Simulation summary

CsRb2Hf3Ge3TaO16 (space group Cm) by r²SCANh → volume per atom 21.0 Å3/atom
ordered Cs2Ga0.5Al0.5Bi2 (space group Pnma), temperature: 300 by r2SCAN meta-GGA → phonon thermal conductivity along the c axis at 300 K from r2SCAN Boltzmann transport calculations 0.19 W m⁻¹ K⁻¹
TiNiSb (space group P63mc), start: r²SCAN by G0W0 from r²SCAN → G0W0 electron lifetime at 2 eV 1.8 fs, mean free path for inelastic scattering of 2 eV electrons at the G0W0 level 0.5 nm, hot-hole lifetime at 2 eV (G0W0) 7.2 fs, hole IMFP at 2 eV (G0W0) 1.1 nm, mean free path for inelastic scattering of 5 eV electrons at the G0W0 level 0.6 nm
(100)-oriented Ba2AuP surface (space group I41/amd) by r²SCAN+rVV10 → E_surf 0.42 J m-2